{"compound": "GaAlTeSe", "space_group": "P3m1", "system": "neutral Se-on-Ga antisite (next to 1 Al and 3 Te), 48-atom cell, from the pure elements", "method": "HSE06+D3(BJ)", "remark": "doubtful: it includes the strain energy of another functional's geometry", "defect formation energy [eV]": 1.86}
{"compound": "monoclinic Nb₅Ta₃P₈", "space_group": "#8", "method": "optB88-vdW", "density of states N(E) averaged over approximately E_F ± 0.4 eV [states/eV per atom]": 0.238}
{"compound": "spinel titanium(IV) sulfide", "system": "Hf substituting for Ti, 1 of 16 replaced", "method": "PET-OMat-S (machine-learned potential)", "substitution energy [eV]": -0.83}
{"compound": "triclinic AlIn₂As₃", "space_group": "#1", "system": "Ga substituting for In (site 1 of 4), 1 of 12 replaced", "method": "DFT-PBEsol", "substitution energy [eV]": -0.26}
{"compound": "cotunnite hafnium dioxide", "space_group": "#62", "system": "Re substituting for Hf, 1 of 8 replaced", "method": "TASK", "computed largest E_g near the Fermi energy [eV]": 2.134, "computed HOMO-LUMO energy gap ΔE_HL [eV]": 2.134, "experiment": "undoped HfO2 (phase not stated): band gap = 5.8 eV (approximate value)"}
{"compound": "monoclinic GaBi₃O₆", "space_group": "#14", "system": "S substituting for O (site 2 of 3), 1 of 24 replaced", "method": "DFT (LDA)", "remark": "doubtful: it includes the strain energy of another functional's geometry", "substitution energy [eV]": 2.44}
{"compound": "tetragonal Al₃Cu₂Ru", "space_group": "#123", "system": "neutral Ru vacancy, 24 atoms per supercell", "method": "WC", "remark": "doubtful", "density of states N(E) averaged over approximately E_F ± 0.4 eV [states/eV per atom]": 0.290}
{"compound": "rocksalt niobium(IV) carbide", "space_group": "#225", "system": "Al substituting for Nb, 1 of 27 replaced", "method": "HSE03", "density of states N(E) averaged over approximately E_F ± 0.4 eV [states/eV per atom]": 0.303}
{"compound": "ilmenite-type zinc metasilicate", "space_group": "#148", "system": "Ni substituting for Si, 1 of 14 replaced", "method": "hybrid DFT (HSE06)", "remark": "doubtful", "computed largest E_g near the Fermi energy [eV]": 3.594}
{"compound": "SrAu6Si", "space_group": "R-3m", "system": "(10-10) surface, 7.7 Å film", "method": "DFT-PBEsol", "density of states N(E) averaged over approximately E_F ± 0.2 eV [states/eV per atom]": 0.321}
{"compound": "pyrite-type lead(IV) oxide", "space_group": "#205", "method": "DFT-PBEsol", "enthalpy of formation [eV/atom]": -0.89, "experiment": "PbO2 (β, P42/mnm): formation enthalpy = -66.12 kcal/mol (298 K)"}
{"compound": "Ca2ZnNAs", "space_group": "P21/m", "method": "DFT (r2SCAN)", "average electron effective mass [m0]": 0.72}
{"compound": "orthorhombic WTi₅Ge₂Si₂", "space_group": "#65", "system": "(100)-oriented surface, 7.1 Å thick film", "method": "DFT-PBEsol", "density of states N(E) averaged over approximately E_F ± 0.2 eV [states/eV per atom]": 0.987}
{"compound": "monoclinic NiMg₅O₆", "space_group": "#12", "method": "PBEsol+DMFT", "largest long-lived d-shell local moment in the paramagnetic state [μ_B]": 1.883, "maximum short-time (τ = 0) d-shell moment [μ_B]": 1.912}
{"compound": "gamma′-trinickel aluminide", "space_group": "#221", "system": "Pb substituting for Ni, x_Pb = 16.7%", "method": "WC", "density of states N(E) averaged over approximately E_F ± 0.4 eV [states/eV per atom]": 0.587, "net spin magnetic moment per cell [μ_B]": 0.000, "highest spin magnetic moment among all atomic sites [μ_B]": 0.000}
{"compound": "monoclinic Ti₇TaSi₇Ge", "space_group": "#6", "system": "neutral Si vacancy (site 3 of 7), 32 atoms per supercell", "method": "DFT (r2SCAN)", "density of states N(E) averaged over approximately E_F ± 0.4 eV [states/eV per atom]": 0.596}
{"compound": "tetragonal Al₄Pd₃Y₂Mg", "space_group": "#115", "system": "Pt substituting for Pd (8-fold site), 1 of 12 replaced", "method": "AM05", "remark": "doubtful: it includes the strain energy of another functional's geometry", "substitution energy [eV]": -0.57}
{"compound": "cubic Zn₃Zr₃N", "space_group": "#227", "system": "Ga substituting for Zn (12-fold site), 1 of 12 replaced", "method": "HSE12", "density of states N(E) averaged over approximately E_F ± 0.4 eV [states/eV per atom]": 0.449}
{"compound": "Sc4SbS2", "space_group": "P21/m", "system": "neutral Sc vacancy (4-fold site), 28-atom cell", "method": "optB88-vdW", "density of states N(E) averaged over approximately E_F ± 0.4 eV [states/eV per atom]": 0.629}
{"compound": "orthorhombic TiCaN₂", "space_group": "#59", "system": "(100)-oriented surface, 7.2 Å thick film", "method": "DFT (LDA)", "CBM depth below vacuum [eV]": 2.50}
{"compound": "Li3Tl", "space_group": "Fm-3m", "system": "Sn substituting for Tl, 1 in 8", "method": "DFT (r2SCAN)", "substitution energy [eV]": -0.67}
{"compound": "trigonal RhCuF₆", "space_group": "#163", "system": "O substituting for F, x_O = 2.78%", "method": "DFT-PBEsol", "net spin magnetic moment per cell [μ_B]": 13, "highest spin magnetic moment among all atomic sites [μ_B]": 0.789}
{"compound": "orthorhombic SrWO₄ (strontium tungsten oxide)", "space_group": "#36", "system": "(110)-oriented surface, 11.2 Å thick film", "method": "mBEEF", "remark": "doubtful: the cells may differ in a second way, such as a distortion that only some of them made, so their differences needn't come from the stated change", "CBM depth below vacuum [eV]": 2.90}
{"compound": "In6Sn", "space_group": "R-3", "method": "DFT-PBEsol", "volume per atom [Å³ per atom]": 25.9}
{"compound": "Cd2SnO4", "space_group": "Pbam", "system": "(110) surface, 9.7 Å film", "method": "DFT-PBEsol", "CBM depth below vacuum [eV]": 5.11}
{"compound": "rhombohedral CdMgTe₂", "space_group": "#160", "method": "HSE12", "computed band gap E_g [eV]": 2.36}
{"compound": "Ba2MgF6", "space_group": "P-3m1", "method": "DFT (r2SCAN)", "computed band gap E_g [eV]": 8.23}
{"compound": "PtPd12Bi3", "space_group": "P4/mmm", "system": "neutral Pd vacancy (site 1 of 5), 32-atom cell", "method": "r2SCAN+SOC", "density of states N(E) averaged over approximately E_F ± 0.4 eV [states/eV per atom]": 0.703}
{"compound": "Ta3Si", "space_group": "P1", "system": "Sc substituting for Ta (4-fold site), 1 in 24", "method": "PET-OMat-S (machine-learned potential)", "substitution energy [eV]": 0.19}
{"compound": "orthorhombic AuScBaTe₃", "space_group": "#63", "system": "(110)-oriented surface, 8.3 Å thick film", "method": "HSEsol", "CBM depth below vacuum [eV]": 3.14}
{"compound": "Pt8PdCu2", "space_group": "C2/m", "system": "(001) surface, 11.8 Å film", "method": "r2SCAN+rVV10", "E_surf [J/m2]": 2.41}
{"compound": "cubic CoRhHfSc", "space_group": "#216", "system": "(110)-oriented surface, 8.9 Å thick film", "method": "optB86b-vdW", "computed band gap E_g [eV]": 0.00}